Compound, System, Method, Remark, Maximum cross-section σ_max of the 1st of 2 O K-edge absorption peaks [Mb], O K-edge XAS peak cross-section (peak 2 of 2) [Mb]
amorphous InGaZnO4, "O atom (neighbours Zn at 2.02 Å (which has 3 O), Zn at 2.03 Å (4 O), In at 2.16 Å (6 O), In at 2.17 Å (6 O); 2.52 Å from the defect) at an O vacancy (charge 0; the missing O was bonded to 1 Ga and 2 Zn; nearest metals Ga at 1.5 Å, Zn at 1.5 Å, Zn at 2.2 Å, Ga at 3.2 Å and Ga at 3.6 Å), 1 eV broadening, energy scale calibrated to ZnO's measured peak", LAK with a full core hole on r2SCAN geometries, not checked against measurements; a learned potential made the glass, 1.08, 0.71